Simulation summary

At the DFT (PBEsol) level, dizirconium carbide (Zr$_2$C) [P-3m1] (remark: doubtful) shows an average v$_F$ of 2.877 10⁵ m/s.

At the DFT (PBEsol) level, B19 VPt [Pmma] shows an average v$_F$ of 3.295 10⁵ m/s, a G$_{Hill}$ of 131.9 GPa, a Young's modulus (Voigt–Reuss–Hill average) of 339.7 GPa, a ν (Hill average) of 0.288, a longitudinal sound velocity v$_l$ (polycrystalline) of 5.466 km/s and a S-wave velocity of the polycrystalline material of 2.982 km/s.

At the DFT (r2SCAN) level, L12 CrPt3 [Pm-3m] (+1.5% biaxial strain in the (001) plane, other dimensions held) (remark: doubtful) shows an average v$_F$ of 3.013 10⁵ m/s.

At the hybrid DFT (HSE06) level, AgPd [I4$_1$/amd] (remark: doubtful) shows an average v$_F$ of 8.004 10⁵ m/s.

According to DFT (PBEsol), La$_2$RuSe [P4/mmm] (remark: doubtful) has an average v$_F$ of 3.819 10⁵ m/s.

At the LAK level, SrRhP [P-6m2] (remark: doubtful) shows an average v$_F$ of 3.518 10⁵ m/s.

At the hybrid DFT (HSE06) level, In [R-3m] (remark: doubtful) shows an average v$_F$ of 13.42 10⁵ m/s.

According to mBEEF, CaLa2Cu [P4/mmm] (remark: doubtful) has an average v$_F$ of 3.110 10⁵ m/s.

According to DFT (PBEsol), Hf$_2$ZnN [R-3m] ((0001) biaxial strain, ε = +1.2%) (remark: doubtful) has an average v$_F$ of 4.360 10⁵ m/s.

According to DFT (PBEsol), Sr$_2$RuGa [R3m] (remark: doubtful) has an average v$_F$ of 3.278 10⁵ m/s.

At the DFT (r2SCAN) level, PdNi$_2$Zn [P4/mmm] (remark: doubtful) shows an average v$_F$ of 3.620 10⁵ m/s.

At the r2SCAN+SOC level, BaCaPdGa [R3m] (remark: doubtful) shows an average v$_F$ of 3.010 10⁵ m/s.